low-density a-InGaZnO4 (ρ = 4.75 g/cm³), O atom (bonded to 1 In, 1 Ga and 1 Zn at 1.82 to 2.13 Å), no defects, quench #4 by DFT-r2SCAN (remark: such values missed their lab check; a learned potential made the glass) → ¹⁷O quadrupolar coupling constant C_Q 5.36 MHz, EFG tensor asymmetry 0.65
amorphous ternary oxide containing indium and zinc in a mole ratio of 1 to 1, O atom (bonded to 2 In and 2 Zn at 1.95 to 2.48 Å), no defects, quench #3 by DFT-r2SCAN (remark: such values missed their lab check; a learned potential made the glass) → ¹⁷O quadrupolar coupling constant C_Q 5.70 MHz, EFG tensor asymmetry 0.34
amorphous 2:3:1 indium-gallium-zinc oxide, O atom (bonded to 1 In and 2 Ga; 3.67 Å from the defect) at an O vacancy (charge 0; the missing O was bonded to 1 In, 1 Ga and 1 Zn; nearest metals Ga at 1.4 Å, Zn at 2.0 Å, In at 2.0 Å, In at 3.3 Å and Zn at 3.4 Å) by LAK on r2SCAN geometries (remark: such values missed their lab check; a learned potential made the glass; the sign means little, as η is near 1) → ¹⁷O quadrupolar coupling constant C_Q -4.44 MHz
amorphous In-Ga-Zn oxide (In:Ga:Zn = 4:2:3), O atom (bonded to 2 In and 2 Zn; 3.50 Å from the defect) at interstitial H (charge -1; as H on metal; nearest metals Zn at 1.7 Å, Zn at 1.8 Å, In at 2.4 Å, In at 3.2 Å and Ga at 3.2 Å) by LAK on r2SCAN geometries (remark: such values missed their lab check; a learned potential made the glass; usually not the lowest form at this charge; includes a lasting rearrangement of the glass) → ¹⁷O quadrupolar coupling constant C_Q -1.38 MHz
amorphous ternary oxide containing gallium and zinc in a mole ratio of 1 to 1, O atom (bonded to 1 Ga and 3 Zn; 3.80 Å from the defect) at an O vacancy (charge +2; the missing O was bonded to 1 Ga and 3 Zn; nearest metals Ga at 2.5 Å, Zn at 2.6 Å, Zn at 2.7 Å, Zn at 2.8 Å and Ga at 3.6 Å) by DFT-r2SCAN (remark: such values missed their lab check; a learned potential made the glass; includes a lasting rearrangement of the glass) → ¹⁷O quadrupolar coupling constant C_Q 4.22 MHz, EFG tensor asymmetry 0.87